Computed values

When Nb3CrAl2B2 (P3m1) (on the lattice of Nb3CrAl2C2) is calculated with PET-OMat-S (machine-learned potential), the elastic constant C44 is 139.8 GPa, the Poisson's ratio (Hill average) is 0.258, the longitudinal speed of sound in a polycrystal is 7.188 km/s, the transverse speed of sound in a polycrystal is 4.104 km/s and the elastic Debye temperature is 563.7 K.